Calculated properties

Na2Pb2S3 in I2_13, #199 by DFT (r2SCAN) -> net magnetization 0.00 μ_B/atom
LaIrInSnGe in P4/nmm, #129 by DFT (r2SCAN) -> atomic volume 23.5 Å3/atom
LuNi2Ga in Fm-3m, #225 by DFT (r2SCAN) -> formation energy per atom -0.46 eV atom⁻¹
Nb8AsSe in Amm2, #38 by DFT (r2SCAN) -> formation energy per atom -0.28 eV atom⁻¹
zirconium monosulfide in P4/nmm, #129 by DFT (r2SCAN) -> formation energy per atom -1.66 eV atom⁻¹
KLaZrO4 in P-42_1m, #113 by DFT (r2SCAN) -> atomic volume 16.1 Å3/atom
as-grown diamond (C) with 10^20.15 cm⁻³ B doping (growth temperature 1700 °C) by r²SCAN (remark: an upper limit) -> log₁₀ of the concentration of compensating charges in cm⁻³ 12
Si: silicon with 3 B added and 4 Si removed, in charge state −1, structure 9bd597 by PBEsol -> energy relative to the initial configuration 0.30 eV
PdSnF8 (22-1) surface in C2, #5 by rev-vdW-DF2 -> surface formation energy 0.35 J/m2
lithium tungstate in I-42d, #122 by DFT (r2SCAN) -> net magnetization 0.00 μ_B/atom
Ba2ZnPN in C2/m by r²SCAN+rVV10 -> formation energy per atom -0.86 eV atom⁻¹
Zr2CBi2 in P-3m1, #164 by DFT (r2SCAN) -> D_calc 8.76 g/cm3, cohesion energy 5.37 eV atom⁻¹, total DOS at the Fermi energy 0.33 per eV per atom